Relaxed structures from a DFT study of SiH2Cl adsorbed on Si-terminated CoSi2(111) precovered with 3.4 acac per nm²

They can include metastable forms and reference structures, such as a clean host or a free molecule. Learned potentials proposed many of the starting structures, and made any amorphous part.

A slab (C25ClCo48H37O10Si97), relaxed in rev-vdW-DF2 with the first 72 atoms held:
218
Lattice="13.1029 0 0 -6.5515 11.3475 0 0 0 30" pbc="T T F"
Si 4.368 0 6
Si 10.919 0 6
Si 1.092 1.891 6
Si 7.643 1.891 6
Si -2.184 3.783 6
Si 4.368 3.783 6
Si 1.092 5.674 6
Si 7.643 5.674 6
Si -2.184 7.565 6
Si 4.368 7.565 6
Si -5.46 9.456 6
Si 1.092 9.456 6
Co 2.184 0 6.772
Co 8.735 0 6.772
Co -1.092 1.891 6.772
Co 5.46 1.891 6.772
Co 2.184 3.783 6.772
Co 8.735 3.783 6.772
Co -1.092 5.674 6.772
Co 5.459 5.674 6.772
Co -4.368 7.565 6.772
Co 2.184 7.565 6.772
Co -1.092 9.456 6.772
Co 5.459 9.456 6.772
Si 0 0 7.544
Si 6.551 0 7.544
Si 3.276 1.891 7.544
Si 9.827 1.891 7.544
Si 0 3.783 7.544
Si 6.551 3.783 7.544
Si -3.276 5.674 7.544
Si 3.276 5.674 7.544
Si 0 7.565 7.544
Si 6.551 7.565 7.544
Si -3.276 9.456 7.544
Si 3.276 9.456 7.544
Si 2.184 0 9.088
Si 8.735 0 9.088
Si -1.092 1.891 9.088
Si 5.46 1.891 9.088
Si 2.184 3.783 9.088
Si 8.735 3.783 9.088
Si -1.092 5.674 9.088
Si 5.459 5.674 9.088
Si -4.368 7.565 9.088
Si 2.184 7.565 9.088
Si -1.092 9.456 9.088
Si 5.459 9.456 9.088
Co 0 0 9.861
Co 6.551 0 9.861
Co 3.276 1.891 9.861
Co 9.827 1.891 9.861
Co 0 3.783 9.861
Co 6.551 3.783 9.861
Co -3.276 5.674 9.861
Co 3.276 5.674 9.861
Co 0 7.565 9.861
Co 6.551 7.565 9.861
Co -3.276 9.456 9.861
Co 3.276 9.456 9.861
Si 4.368 0 10.633
Si 10.919 0 10.633
Si 1.092 1.891 10.633
Si 7.643 1.891 10.633
Si -2.184 3.783 10.633
Si 4.368 3.783 10.633
Si 1.092 5.674 10.633
Si 7.643 5.674 10.633
Si -2.184 7.565 10.633
Si 4.368 7.565 10.633
Si -5.46 9.456 10.633
Si 1.092 9.456 10.633
Si 6.499 0.025 12.148
Si 3.273 1.871 12.139
Si 9.838 1.908 12.14
Si 0.02 3.762 12.142
Si 6.561 3.8 12.133
Si -3.263 5.679 12.139
Si 3.286 5.684 12.128
Si 6.549 7.544 12.128
Si -0.005 7.588 12.129
Si 3.283 9.479 12.135
Si 0.029 0.009 12.154
Si -3.277 9.487 12.154
Co 7.637 9.439 12.908
Co 10.952 0.026 13.017
Co 7.634 1.926 13.004
Co -2.155 3.79 13.026
Co 4.389 3.804 13.003
Co 1.102 5.7 12.993
Co 7.667 5.692 13.022
Co -2.167 7.601 13.018
Co 4.383 7.596 12.991
Co 1.079 9.511 12.994
Co 1.143 1.844 13.114
Co 4.289 0.02 13.168
Si 8.74 0.028 13.495
Si 2.194 3.79 13.491
Si -1.099 5.686 13.527
Si 5.465 5.687 13.531
Si -4.366 7.585 13.531
Si 2.188 7.593 13.478
Si -1.063 1.896 13.572
Si 5.447 1.892 13.564
Si 8.748 3.783 13.555
Si 5.49 9.447 13.557
Si -1.113 9.485 13.571
Si -4.447 11.204 13.791
Si 7.233 1.203 15.233
Si 0.671 5.003 15.206
Si 3.999 6.915 15.244
Si 0.685 8.775 15.209
Si 7.389 8.95 15.228
Si 3.95 10.659 15.207
Si 3.974 3.111 15.25
Si 10.519 3.091 15.295
Si 7.237 5.017 15.253
Si -2.57 6.868 15.262
Si 0.738 1.192 15.384
Si -2.605 10.666 15.464
Co 1.773 3.108 15.566
Co -1.506 4.971 15.646
Co 5.036 4.998 15.638
Co 1.787 6.869 15.55
Co 8.341 6.911 15.647
Co 1.761 10.646 15.578
Co 5.058 1.192 15.706
Co 11.606 1.169 15.683
Co 8.302 3.078 15.668
Co -1.5 8.743 15.666
Co 5.108 8.787 15.731
Co -4.727 10.72 16.358
Si 9.427 1.143 16.536
Si 2.772 4.966 16.499
Si -0.321 6.908 16.53
Si 2.853 8.75 16.466
Si 6.103 10.677 16.511
Si -0.348 3.12 16.565
Si 6.087 3.129 16.566
Si 9.33 4.951 16.56
Si 6.24 6.923 16.59
Si 2.892 1.372 16.708
Si -3.626 8.675 16.695
Si -0.345 10.581 16.655
H 7.312 1.462 17.826
H 4.641 5.507 17.808
H -1.732 5.38 17.881
O 2.329 8.845 18.115
O 9.63 0.957 18.342
O 2.873 1.924 18.31
O 9.02 5.048 18.339
O 2.356 5.085 18.251
O -0.131 7.137 18.316
O 5.869 3.339 18.357
O 6.421 6.927 18.41
O -3.626 8.949 18.352
C -4.403 10.227 18.398
O -0.266 10.331 18.393
H 6.827 9.104 18.559
C 7.569 1.859 18.805
Si -0.814 2.665 18.798
C -1.998 5.895 18.815
C 4.42 5.892 18.815
H 10.864 3.061 18.927
C 7.393 9.864 19.106
H -0.64 1.232 19.177
C 8.831 1.492 19.238
C 6.702 2.847 19.241
C 3.105 5.65 19.169
C 9.791 5.715 19.179
C -1.038 6.816 19.204
H 4.644 8.845 19.178
C 2.609 9.493 19.212
H 4.416 10.595 19.214
C 5.49 6.613 19.294
H 6.778 10.763 19.255
C 3.017 1.109 19.39
C -3.714 11.125 19.373
C 4.034 9.641 19.617
C 0.279 10.43 19.577
C 1.58 10.068 19.959
H 7.635 9.455 20.111
H -4.1 7.394 20.174
H 5.491 0.59 20.252
H -3.546 10.621 20.337
H 4.152 2.598 20.439
H 1.384 5.737 20.419
C 2.431 6.049 20.44
C 9.121 6.312 20.366
Cl -0.01 3.613 20.543
H 8.125 5.881 20.486
C -0.972 7.498 20.525
C 9.386 1.702 20.611
C 3.323 1.9 20.625
C 6.652 3.432 20.614
H 2.481 7.144 20.562
H -0.02 8.03 20.635
H -1.797 8.228 20.582
C -0.618 11.006 20.627
H 5.834 4.157 20.674
C 5.714 7.041 20.712
H 4.152 9.67 20.71
H 10.293 1.1 20.751
H 9.674 2.757 20.75
H 6.358 7.926 20.763
H -1.463 10.329 20.817
H 2.442 2.511 20.883
H 7.603 3.932 20.852
H 1.856 10.374 20.969
H 4.757 7.249 21.206
H 2.925 5.587 21.309
H -3.393 6.176 21.284
H 6.199 6.234 21.284
H -1.1 6.774 21.343
H 8.644 1.449 21.381
H 6.5 2.648 21.372
H 3.557 1.251 21.479
H -0.084 11.183 21.57

A slab (C25ClCo48H37O10Si97), relaxed in rev-vdW-DF2 with the first 72 atoms held:
218
Lattice="13.1029 0 0 -6.5515 11.3475 0 0 0 30" pbc="T T F"
Si 4.368 0 6
Si 10.919 0 6
Si 1.092 1.891 6
Si 7.643 1.891 6
Si -2.184 3.783 6
Si 4.368 3.783 6
Si 1.092 5.674 6
Si 7.643 5.674 6
Si -2.184 7.565 6
Si 4.368 7.565 6
Si -5.46 9.456 6
Si 1.092 9.456 6
Co 2.184 0 6.772
Co 8.735 0 6.772
Co -1.092 1.891 6.772
Co 5.46 1.891 6.772
Co 2.184 3.783 6.772
Co 8.735 3.783 6.772
Co -1.092 5.674 6.772
Co 5.459 5.674 6.772
Co -4.368 7.565 6.772
Co 2.184 7.565 6.772
Co -1.092 9.456 6.772
Co 5.459 9.456 6.772
Si 0 0 7.544
Si 6.551 0 7.544
Si 3.276 1.891 7.544
Si 9.827 1.891 7.544
Si 0 3.783 7.544
Si 6.551 3.783 7.544
Si -3.276 5.674 7.544
Si 3.276 5.674 7.544
Si 0 7.565 7.544
Si 6.551 7.565 7.544
Si -3.276 9.456 7.544
Si 3.276 9.456 7.544
Si 2.184 0 9.088
Si 8.735 0 9.088
Si -1.092 1.891 9.088
Si 5.46 1.891 9.088
Si 2.184 3.783 9.088
Si 8.735 3.783 9.088
Si -1.092 5.674 9.088
Si 5.459 5.674 9.088
Si -4.368 7.565 9.088
Si 2.184 7.565 9.088
Si -1.092 9.456 9.088
Si 5.459 9.456 9.088
Co 0 0 9.861
Co 6.551 0 9.861
Co 3.276 1.891 9.861
Co 9.827 1.891 9.861
Co 0 3.783 9.861
Co 6.551 3.783 9.861
Co -3.276 5.674 9.861
Co 3.276 5.674 9.861
Co 0 7.565 9.861
Co 6.551 7.565 9.861
Co -3.276 9.456 9.861
Co 3.276 9.456 9.861
Si 4.368 0 10.633
Si 10.919 0 10.633
Si 1.092 1.891 10.633
Si 7.643 1.891 10.633
Si -2.184 3.783 10.633
Si 4.368 3.783 10.633
Si 1.092 5.674 10.633
Si 7.643 5.674 10.633
Si -2.184 7.565 10.633
Si 4.368 7.565 10.633
Si -5.46 9.456 10.633
Si 1.092 9.456 10.633
Si 13.062 0.001 12.137
Si 3.273 1.883 12.131
Si 9.828 1.893 12.139
Si -0.045 3.783 12.143
Si 6.516 3.774 12.135
Si 3.268 5.671 12.136
Si 9.823 5.672 12.136
Si 6.514 7.56 12.131
Si -3.278 9.447 12.131
Si 3.273 9.463 12.142
Si -0.033 11.339 12.139
Si -0.028 7.567 12.152
Co 1.05 1.893 12.967
Co 7.609 1.883 12.996
Co 4.336 3.771 13.036
Co 1.058 5.679 12.983
Co 7.599 5.672 12.994
Co 4.33 7.561 13.021
Co 7.602 9.447 12.987
Co 1.071 9.457 13.001
Co -2.214 11.335 13.048
Co 10.901 0.019 13.063
Co 10.888 3.788 13.055
Co -2.201 7.562 13.053
Si 2.154 0 13.477
Si 8.724 0.004 13.522
Si 2.156 3.782 13.487
Si 8.707 3.781 13.499
Si 2.174 7.564 13.539
Si 8.718 7.56 13.487
Si -1.085 1.91 13.617
Si 5.456 1.884 13.561
Si -1.089 5.669 13.595
Si 5.445 5.671 13.554
Si -1.082 9.457 13.591
Si 5.447 9.457 13.552
Si 1.816 1.871 15.203
Si 8.424 1.894 15.231
Si 1.865 5.654 15.217
Si 8.408 5.683 15.217
Si -4.675 9.429 15.197
Si 1.883 9.458 15.234
Si 5.17 0.002 15.292
Si 11.752 0.004 15.305
Si -1.41 3.788 15.307
Si 5.188 3.771 15.278
Si -1.369 7.558 15.292
Si 5.159 7.557 15.262
Co 9.568 0.019 15.619
Co 3.002 3.76 15.564
Co 9.513 3.804 15.593
Co -3.543 7.544 15.57
Co -3.565 11.339 15.561
Co 6.27 1.874 15.694
Co 6.274 5.684 15.681
Co 2.984 7.55 15.68
Co 6.272 9.429 15.66
Co -0.32 1.923 15.812
Co -0.285 5.663 15.758
Co -0.282 9.463 15.77
Si 3.96 1.901 16.502
Si 4.073 5.595 16.524
Si 0.82 7.553 16.541
Si -2.525 9.468 16.485
Si 4.07 9.502 16.532
Si 10.547 1.92 16.629
Si 0.946 3.759 16.617
Si 7.379 3.781 16.568
Si -2.591 5.686 16.572
Si 7.434 7.586 16.596
Si -5.67 11.287 16.551
Si 0.916 11.316 16.615
H -0.9 4.586 17.711
H 5.819 1.222 17.773
H 4.937 7.543 17.872
O -3.141 9.325 18.114
O 9.834 2.172 18.209
O 3.578 1.787 18.251
O 7.162 3.749 18.284
O 4.024 5.289 18.316
O 7.481 7.726 18.334
O 3.899 9.738 18.322
O 1.209 3.805 18.404
O -2.926 5.596 18.366
O 1.09 11.2 18.426
H 11.759 0.393 18.488
Si 0.123 0.37 18.668
C 5.603 0.852 18.798
C -0.94 4.519 18.802
C 4.355 7.525 18.791
C 4.299 1.135 19.148
H -1.013 7.545 19.095
H -0.788 9.294 19.129
C 3.951 6.261 19.191
C -2.833 8.649 19.187
C 3.864 8.76 19.188
C 6.715 0.205 19.302
H 0.604 1.627 19.293
C 0.277 4.089 19.296
C -2.114 5.08 19.273
C 9.648 2.243 19.497
C 7.325 3.327 19.508
C 7.984 7.661 19.536
C -1.395 8.483 19.548
H 5.247 3.732 19.796
C -3.843 8.056 19.942
C 8.471 2.752 20.058
H 6.597 6.16 20.105
H -3.725 11.266 20.095
H 11.674 2.101 20.17
H 10.774 0.607 20.33
C 3.558 0.7 20.364
C 10.685 1.699 20.429
C 6.138 3.554 20.409
Cl 6.781 10.45 20.432
C 3.372 5.902 20.519
C 7.065 7.048 20.547
H 2.151 8.687 20.454
C 3.189 9.064 20.482
H 3.361 4.812 20.625
H 2.332 6.263 20.585
H -1.261 8.409 20.639
H 3.149 10.148 20.619
C 0.655 3.928 20.737
C -2.513 5.206 20.708
C 0.462 11.237 20.732
H 2.977 1.539 20.777
H 1.657 3.493 20.814
H 9.498 5.253 20.796
H 6.259 7.76 20.784
H 0.396 10.155 20.921
H 8.04 0.203 20.967
H -3.574 7.767 20.957
H 4.224 0.297 21.136
H 8.411 2.635 21.143
H 5.967 2.688 21.065
H 6.298 4.426 21.063
H -2.09 6.128 21.142
H -0.051 3.265 21.258
H -2.134 4.36 21.294
H 0.638 4.896 21.263
H 3.937 6.354 21.346
H 3.702 8.601 21.335
H 6.32 0.404 21.407
H 10.446 1.944 21.473
H 7.59 6.787 21.476

A slab (C25ClCo48H37O10Si97), relaxed in rev-vdW-DF2 with the first 72 atoms held:
218
Lattice="13.1029 0 0 -6.5515 11.3475 0 0 0 30" pbc="T T F"
Si 4.368 0 6
Si 10.919 0 6
Si 1.092 1.891 6
Si 7.643 1.891 6
Si -2.184 3.783 6
Si 4.368 3.783 6
Si 1.092 5.674 6
Si 7.643 5.674 6
Si -2.184 7.565 6
Si 4.368 7.565 6
Si -5.46 9.456 6
Si 1.092 9.456 6
Co 2.184 0 6.772
Co 8.735 0 6.772
Co -1.092 1.891 6.772
Co 5.46 1.891 6.772
Co 2.184 3.783 6.772
Co 8.735 3.783 6.772
Co -1.092 5.674 6.772
Co 5.459 5.674 6.772
Co -4.368 7.565 6.772
Co 2.184 7.565 6.772
Co -1.092 9.456 6.772
Co 5.459 9.456 6.772
Si 0 0 7.544
Si 6.551 0 7.544
Si 3.276 1.891 7.544
Si 9.827 1.891 7.544
Si 0 3.783 7.544
Si 6.551 3.783 7.544
Si -3.276 5.674 7.544
Si 3.276 5.674 7.544
Si 0 7.565 7.544
Si 6.551 7.565 7.544
Si -3.276 9.456 7.544
Si 3.276 9.456 7.544
Si 2.184 0 9.088
Si 8.735 0 9.088
Si -1.092 1.891 9.088
Si 5.46 1.891 9.088
Si 2.184 3.783 9.088
Si 8.735 3.783 9.088
Si -1.092 5.674 9.088
Si 5.459 5.674 9.088
Si -4.368 7.565 9.088
Si 2.184 7.565 9.088
Si -1.092 9.456 9.088
Si 5.459 9.456 9.088
Co 0 0 9.861
Co 6.551 0 9.861
Co 3.276 1.891 9.861
Co 9.827 1.891 9.861
Co 0 3.783 9.861
Co 6.551 3.783 9.861
Co -3.276 5.674 9.861
Co 3.276 5.674 9.861
Co 0 7.565 9.861
Co 6.551 7.565 9.861
Co -3.276 9.456 9.861
Co 3.276 9.456 9.861
Si 4.368 0 10.633
Si 10.919 0 10.633
Si 1.092 1.891 10.633
Si 7.643 1.891 10.633
Si -2.184 3.783 10.633
Si 4.368 3.783 10.633
Si 1.092 5.674 10.633
Si 7.643 5.674 10.633
Si -2.184 7.565 10.633
Si 4.368 7.565 10.633
Si -5.46 9.456 10.633
Si 1.092 9.456 10.633
Si 6.494 0.025 12.146
Si 3.268 1.878 12.146
Si 9.843 1.913 12.143
Si 6.565 3.791 12.128
Si -3.25 5.675 12.14
Si 3.277 5.67 12.125
Si -0.009 7.579 12.13
Si 6.56 7.551 12.123
Si 3.281 9.481 12.129
Si 0.035 0.017 12.16
Si 0.028 3.763 12.155
Si -3.279 9.486 12.155
Co 7.641 9.447 12.907
Co 10.956 0.03 13.005
Co 7.637 1.925 12.995
Co -2.148 3.791 13.041
Co 4.389 3.796 13.006
Co 1.106 5.695 13.017
Co 7.686 5.687 13.003
Co -2.171 7.593 13.027
Co 4.38 7.597 12.965
Co 1.074 9.508 12.986
Co 1.143 1.851 13.133
Co 4.283 0.019 13.168
Si 8.741 0.027 13.475
Si 2.195 3.787 13.548
Si 5.483 5.69 13.466
Si -4.375 7.586 13.541
Si 2.187 7.597 13.466
Si 5.49 9.445 13.547
Si -1.062 1.893 13.595
Si 5.449 1.887 13.567
Si 8.757 3.772 13.567
Si -1.091 5.681 13.556
Si -1.118 9.484 13.563
Si -4.459 11.213 13.814
Si 7.248 1.214 15.225
Si 7.291 5.005 15.236
Si -2.601 6.861 15.238
Si 4.023 6.903 15.172
Si 0.67 8.767 15.194
Si 7.384 8.956 15.225
Si 3.955 10.676 15.19
Si 3.996 3.096 15.265
Si 10.535 3.111 15.316
Si 0.675 5.024 15.259
Si 0.749 1.252 15.414
Co 5.102 4.974 15.523
Co 1.804 6.887 15.55
Co 1.756 10.636 15.54
Si -2.618 10.67 15.462
Co -1.524 8.733 15.65
Co 5.075 1.178 15.714
Co 11.605 1.186 15.724
Co 8.33 3.075 15.708
Co 1.813 3.166 15.686
Co -1.506 4.993 15.702
Co 8.309 6.922 15.674
Co 5.107 8.785 15.722
Co -4.749 10.744 16.349
Si 2.925 5.056 16.437
Si 2.876 8.762 16.432
Si 9.418 1.114 16.548
Si -0.322 6.928 16.547
Si 6.095 10.679 16.483
Si 6.104 3.142 16.577
Si -0.349 3.151 16.635
Si 9.33 4.973 16.628
Si 6.127 6.832 16.583
Si -0.348 10.567 16.618
Si -3.645 8.694 16.691
Si 2.925 1.359 16.758
H -2.333 6.543 17.716
H 7.276 1.416 17.767
O 3.539 5.577 17.971
O 2.29 8.915 18.05
O 9.521 0.742 18.34
O 6.105 6.637 18.33
O -0.079 7.109 18.348
O -3.704 8.949 18.35
O -0.294 10.269 18.338
O 2.963 1.868 18.385
O 5.879 3.306 18.392
O 9.072 4.982 18.448
H 6.746 8.952 18.429
C -4.542 10.188 18.381
C 7.485 1.7 18.795
Si -0.988 2.466 18.765
C -2.212 6.362 18.78
H 10.695 2.901 18.86
H 12.249 1.007 19.036
C 7.238 9.743 19.009
H 6.559 10.603 19.113
C 8.71 1.239 19.246
C -0.972 6.768 19.248
C 6.628 2.684 19.267
C -3.196 5.541 19.296
C 3.455 5.493 19.259
C 2.49 9.32 19.262
H 2.129 3.866 19.4
H 1.361 5.449 19.433
H 4.467 8.521 19.406
H 4.358 10.287 19.409
C -3.941 11.073 19.418
C 2.924 1.028 19.457
C 5.746 6.468 19.568
C 0.098 10.071 19.565
C 2.227 4.884 19.81
C 3.881 9.365 19.788
C 4.52 5.966 20.027
H 7.439 9.361 20.027
C 1.384 9.734 20.012
H 7.729 7.085 20.116
H -1.837 9.641 20.328
H -3.897 10.572 20.396
H -1.352 11.313 20.506
C 9.238 1.319 20.643
H 3.983 2.497 20.617
C 6.774 6.853 20.599
C -0.978 10.282 20.581
C 3.2 1.74 20.75
C 6.496 3.094 20.698
Cl -0.317 3.157 20.724
C 9.758 5.185 20.738
C -0.539 6.815 20.677
H 10.097 0.647 20.761
H 9.603 2.338 20.85
H 5.804 3.937 20.79
H 0.43 7.32 20.757
H 8.796 4.694 20.902
H 2.21 4.849 20.905
H 3.907 9.382 20.887
H -2.533 4.5 21.037
H 2.292 2.261 21.092
H 7.473 3.367 21.117
H -0.447 5.792 21.075
H 4.404 5.914 21.112
H 1.539 9.825 21.088
H 6.442 7.742 21.158
H 6.124 2.249 21.3
H 6.904 6.044 21.333
H -1.284 7.346 21.289
H 8.463 1.07 21.38
H -3.28 6.078 21.375
H 3.492 1.033 21.538
H -0.633 10.074 21.602

A slab (C25Co48H35O10Si96), relaxed in rev-vdW-DF2 with the first 72 atoms held:
214
Lattice="13.1029 0 0 -6.5515 11.3475 0 0 0 30" pbc="T T F"
Si 4.368 0 6
Si 10.919 0 6
Si 1.092 1.891 6
Si 7.643 1.891 6
Si -2.184 3.783 6
Si 4.368 3.783 6
Si 1.092 5.674 6
Si 7.643 5.674 6
Si -2.184 7.565 6
Si 4.368 7.565 6
Si -5.46 9.456 6
Si 1.092 9.456 6
Co 2.184 0 6.772
Co 8.735 0 6.772
Co -1.092 1.891 6.772
Co 5.46 1.891 6.772
Co 2.184 3.783 6.772
Co 8.735 3.783 6.772
Co -1.092 5.674 6.772
Co 5.459 5.674 6.772
Co -4.368 7.565 6.772
Co 2.184 7.565 6.772
Co -1.092 9.456 6.772
Co 5.459 9.456 6.772
Si 0 0 7.544
Si 6.551 0 7.544
Si 3.276 1.891 7.544
Si 9.827 1.891 7.544
Si 0 3.783 7.544
Si 6.551 3.783 7.544
Si -3.276 5.674 7.544
Si 3.276 5.674 7.544
Si 0 7.565 7.544
Si 6.551 7.565 7.544
Si -3.276 9.456 7.544
Si 3.276 9.456 7.544
Si 2.184 0 9.088
Si 8.735 0 9.088
Si -1.092 1.891 9.088
Si 5.46 1.891 9.088
Si 2.184 3.783 9.088
Si 8.735 3.783 9.088
Si -1.092 5.674 9.088
Si 5.459 5.674 9.088
Si -4.368 7.565 9.088
Si 2.184 7.565 9.088
Si -1.092 9.456 9.088
Si 5.459 9.456 9.088
Co 0 0 9.861
Co 6.551 0 9.861
Co 3.276 1.891 9.861
Co 9.827 1.891 9.861
Co 0 3.783 9.861
Co 6.551 3.783 9.861
Co -3.276 5.674 9.861
Co 3.276 5.674 9.861
Co 0 7.565 9.861
Co 6.551 7.565 9.861
Co -3.276 9.456 9.861
Co 3.276 9.456 9.861
Si 4.368 0 10.633
Si 10.919 0 10.633
Si 1.092 1.891 10.633
Si 7.643 1.891 10.633
Si -2.184 3.783 10.633
Si 4.368 3.783 10.633
Si 1.092 5.674 10.633
Si 7.643 5.674 10.633
Si -2.184 7.565 10.633
Si 4.368 7.565 10.633
Si -5.46 9.456 10.633
Si 1.092 9.456 10.633
Si 0.033 0.001 12.149
Si 3.284 1.871 12.141
Si 9.832 1.901 12.136
Si 0.025 3.767 12.147
Si 6.554 3.803 12.133
Si -3.266 5.69 12.14
Si 3.286 5.687 12.13
Si 6.546 7.547 12.126
Si -0.002 7.589 12.132
Si 3.284 9.478 12.135
Si 6.506 0.024 12.15
Si -3.268 9.479 12.152
Co 7.645 9.434 12.905
Co 10.952 0.021 13.005
Co 7.634 1.93 13.006
Co -2.16 3.793 12.999
Co 4.387 3.806 13.012
Co 1.101 5.701 13.001
Co 7.66 5.701 13.018
Co -2.163 7.598 13.032
Co 4.383 7.596 13.001
Co 1.085 9.51 13.001
Co 1.153 1.84 13.095
Co 4.303 0.015 13.165
Si 8.742 0.029 13.502
Si -1.056 1.895 13.534
Si 2.195 3.79 13.499
Si 8.739 3.795 13.529
Si -1.103 5.684 13.541
Si 5.462 5.689 13.542
Si -4.364 7.583 13.542
Si 2.188 7.594 13.488
Si 5.448 1.893 13.568
Si 5.497 9.447 13.551
Si -1.105 9.48 13.577
Si -4.43 11.197 13.77
Si 7.241 1.217 15.244
Si 10.505 3.103 15.226
Si 0.672 5.015 15.198
Si 0.704 8.799 15.228
Si 7.397 8.962 15.227
Si 3.966 10.667 15.203
Si 0.772 1.172 15.345
Si 3.984 3.12 15.258
Si 7.24 5.037 15.254
Si -2.568 6.885 15.279
Si 4.004 6.931 15.254
Si -2.587 10.673 15.458
Co 11.64 1.186 15.633
Co 1.765 3.11 15.586
Co 8.305 3.102 15.643
Co 1.792 6.88 15.566
Co 1.785 10.674 15.605
Co 5.067 1.203 15.714
Co -1.515 4.972 15.694
Co 5.039 5.009 15.659
Co 8.34 6.924 15.669
Co -1.482 8.753 15.68
Co 5.118 8.802 15.726
Si -0.384 3.105 16.438
Co -4.704 10.731 16.356
Si 9.469 1.192 16.489
Si 2.776 4.977 16.491
Si -0.317 6.909 16.535
Si 2.859 8.763 16.491
Si 6.12 10.696 16.495
Si 6.105 3.13 16.57
Si 9.352 4.964 16.554
Si 6.231 6.936 16.603
Si 2.903 1.382 16.695
Si -3.62 8.693 16.694
Si -0.332 10.607 16.657
H 4.616 5.516 17.835
H 7.466 1.516 17.911
H -1.606 5.2 18.062
O 2.344 5.034 18.239
O 2.385 8.845 18.166
O 9.855 1.264 18.256
O 2.883 1.953 18.293
O 9.073 5.039 18.348
O -0.14 7.145 18.317
O 5.906 3.317 18.375
O 6.352 6.987 18.431
O -3.615 8.978 18.355
C -4.363 10.267 18.393
O -0.258 10.382 18.403
H 6.844 9.187 18.574
C 7.76 2.028 18.828
C 4.375 5.896 18.841
C -1.925 5.809 18.915
H 4.482 10.744 19.008
C -5.68 9.948 19.108
C 9.092 1.854 19.151
C 3.067 5.598 19.179
C -3.279 5.716 19.195
C -1.046 6.848 19.214
H 4.719 9 19.159
C 2.679 9.639 19.169
H 6.827 10.866 19.226
C 6.809 2.954 19.25
C 5.42 6.663 19.311
C 3.04 1.15 19.375
C -3.657 11.161 19.363
C 4.113 9.836 19.52
C 0.348 10.597 19.543
C 1.68 10.303 19.876
H -4.018 7.505 20.026
H 5.506 0.739 20.147
H 10.435 3.201 20.115
H -5.454 9.558 20.125
H -1.834 8.542 20.171
H 8.062 6.09 20.317
C 9.099 6.43 20.284
H -3.47 10.657 20.323
C 9.821 2.318 20.367
H 4.127 2.677 20.431
C 2.334 5.932 20.437
H 1.989 6.98 20.383
C -1.103 7.744 20.4
H 1.448 5.29 20.529
C 3.312 1.959 20.608
C 6.709 3.571 20.607
H -0.125 8.216 20.559
H 4.258 9.985 20.601
C -0.508 11.238 20.589
H 10.52 1.53 20.685
H 5.819 4.209 20.651
C 5.618 7.142 20.718
H 2.413 2.554 20.847
H 7.598 4.18 20.822
H 6.304 7.995 20.751
H 2.005 10.737 20.826
H -1.283 10.536 20.934
H 9.15 2.568 21.196
H 4.657 7.428 21.167
H 2.97 5.82 21.325
H -3.523 6.303 21.264
H 6.039 6.336 21.342
H -1.428 7.217 21.305
H 6.643 2.795 21.386
H 6.635 0.216 21.456
H 3.546 1.325 21.473
